Q: What does PBEsol give for a (110)-oriented surface of tetragonal Ta₂Ru (space group P4/mmm, tetragonal) (4.5 Å film)?
A: The workfunction is 4.52 eV.

Q: What does r2SCAN give for ruthenium replacing cobalt (RuCo) in cubic NbCoCuIn (space group F4̄3m, cubic) (1 in 8)?
A: The a-axis lattice constant is 6.187 angstrom, the average of the 8 shortest interatomic distances from the doping site is 2.733 angstrom and the change in average atomic volume is 1.055 %.

Q: What does r2SCAN+rVV10 give for chromium replacing manganese (CrMn) in tetragonal Na₂MnSnSe₄ (space group I4̄, tetragonal) (1 in 4)?
A: The theoretical widest gap in the density of states around E_F is 1.221 eV and the theoretical E_LUMO − E_HOMO is 1.221 eV.

Q: What does optB88-vdW give for a (110)-oriented surface of tetragonal Mg₃Ir₂Ag (space group P4/mmm, tetragonal) (6.7 Å film)?
A: The workfunction is 4.66 eV.

Q: What does r2SCAN give for orthorhombic ZnSnAsSb (space group I2₁2₁2₁, orthorhombic)?
A: The a-axis lattice constant is 6.077 angstrom, the cell length b is 6.091 angstrom and the lattice constant c is 12.27 angstrom.

Task: estimate the HSE06 result for a (001)-oriented surface of monoclinic Co₅Pd₂ (space group C2/m, monoclinic) (15.1 Å film).
Answer: density of electronic states g(E) within roughly 0.2 eV on either side of the Fermi level 0.261 states/eV per atom and near-E_F spin polarization -18.14 %

Q: What does PBEsol give for In3GaSbAs3 (space group Pm)?
A: The incompressibility is 28 GPa.

Task: estimate the SOGGA result for a (100)-oriented surface of melilite-type Ba₂CuGe₂O₇ (8.5 Å film).
Answer: E_vac − E_CBM 3.56 eV

Q: What does PBEsol give for bromine replacing tellurium (BrTe) (site 6 of 6) in triclinic Cd₃HgZn₂Te₆ (space group P1, triclinic) (1 in 18)?
A: The theoretical widest gap in the density of states around E_F is 0.495 eV and the theoretical E_LUMO − E_HOMO is 0.000 eV.

Q: What does PBEsol give for a (001)-oriented surface of tetragonal MnSi₂ (space group I4/mmm, tetragonal) (7.3 Å film)?
A: The theoretical band gap E_g is 0.00 eV.

Task: estimate the r2SCAN result for a neutral Cu vacancy (site 2 of 2) in ScCu4In3O8 (space group P2/m) (32-atom cell) (remark: doubtful).
Answer: total spin magnetic moment of the cell 0.061 μB and largest atomic spin magnetic moment 0.146 μB

Task: estimate the PBEsol result for a (110)-oriented surface of tetragonal TiCoAgAl (space group P4mm, tetragonal) (12.1 Å film).
Answer: workfunction 4.34 eV

Task: estimate the PET-MAD-S 1.6 (machine-learned potential) result for orthorhombic Fr₂Ni₃Te₄ (space group Fmmm, orthorhombic).
Answer: V/N 33.8 Å³ per atom

Task: estimate the PBEsol result for a (110)-oriented surface of orthorhombic HfZrGe₂ (space group Pmc2₁, orthorhombic) (9.4 Å film).
Answer: surface energy γ 1.96 J m-2

Task: estimate the PBEsol result for tetragonal Mg₄Ga₂N (space group I4₁/amd, tetragonal).
Answer: theoretical band gap E_g 0.00 eV

Task: estimate the LDA result for the neutral iridium vacancy (VIr) (next to 4 Ir and 6 Si) in monoclinic Ir₃PtNi₄Si₈ (space group Pm, monoclinic) (32-atom cell).
Answer: density of electronic states g(E) within roughly 0.4 eV on either side of the Fermi level 0.278 states/eV per atom